First-principles data

orthorhombic Al5Ba2Ga3 in Ibam was studied in DFT-r2SCAN, where its perceptual lightness L* equals 82, its colour parameter a* equals -2, its CIELAB b* equals -3 and its CIELAB chroma C* equals 3.

monoclinic Ga3PtY3 in C2/m was studied in DFT-r2SCAN, where its perceptual lightness L* equals 73, its colour parameter a* equals 0.00, its CIELAB b* equals 7 and its CIELAB chroma C* equals 7.

Y2CoNiGe4 in Amm2 was studied in DFT-r2SCAN, where its perceptual lightness L* equals 72, its colour parameter a* equals 1, its CIELAB b* equals -1 and its CIELAB chroma C* equals 1.

Ba2Pd6PtSb in C2/m was studied in DFT-r2SCAN, where its perceptual lightness L* equals 77, its colour parameter a* equals 0.00, its CIELAB b* equals 0.00 and its CIELAB chroma C* equals 0.00.

monoclinic La3Ni4Si2 in C2/m was studied in DFT-r2SCAN, where its perceptual lightness L* equals 77, its colour parameter a* equals 1, its CIELAB b* equals 1 and its CIELAB chroma C* equals 1.

Within DFT-r2SCAN, La2AgAu4Ga3 in P-4m2 is found to have a perceptual lightness L* of 81, a colour parameter a* of -1, a CIELAB b* of 14 and a CIELAB chroma C* of 14.

Within DFT-r2SCAN, hexagonal AuCa3In3Si2 in P-62m is found to have a perceptual lightness L* of 82, a colour parameter a* of -4, a CIELAB b* of 2 and a CIELAB chroma C* of 4.

rhombohedral Al3IrZr2 in R-3m was studied in DFT-r2SCAN, where its perceptual lightness L* equals 80, its colour parameter a* equals 1, its CIELAB b* equals 8 and its CIELAB chroma C* equals 8.

Mg3NbRh4 in Pmmm was studied in DFT-r2SCAN, where its perceptual lightness L* equals 79, its colour parameter a* equals 2, its CIELAB b* equals 0.00 and its CIELAB chroma C* equals 2.

Within DFT-r2SCAN, HfCo2Ir in P4/mmm is found to have a perceptual lightness L* of 80, a colour parameter a* of -2, a CIELAB b* of 2 and a CIELAB chroma C* of 3.

Within DFT-r2SCAN, hexagonal AlB6Hf2 in P6/mmm is found to have a perceptual lightness L* of 74, a colour parameter a* of -1, a CIELAB b* of 5 and a CIELAB chroma C* of 5.

Within DFT-r2SCAN, orthorhombic Ag2LaZn5 in Immm is found to have a perceptual lightness L* of 87, a colour parameter a* of -2, a CIELAB b* of 7 and a CIELAB chroma C* of 7.

AuZn6Ga2 in Immm was studied in DFT-r2SCAN, where its perceptual lightness L* equals 86, its colour parameter a* equals 6, its CIELAB b* equals -1 and its CIELAB chroma C* equals 6.

tetragonal Co2CuHf in P4/mmm was studied in DFT-r2SCAN, where its perceptual lightness L* equals 82, its colour parameter a* equals 0.00, its CIELAB b* equals 5 and its CIELAB chroma C* equals 5.

CrAg7 in Fm-3m was studied in DFT-r2SCAN, where its perceptual lightness L* equals 90, its colour parameter a* equals 0.00, its CIELAB b* equals 2 and its CIELAB chroma C* equals 2.

orthorhombic Ru2Y2Zn in Immm was studied in DFT-r2SCAN, where its perceptual lightness L* equals 77, its colour parameter a* equals 3, its CIELAB b* equals -3 and its CIELAB chroma C* equals 4.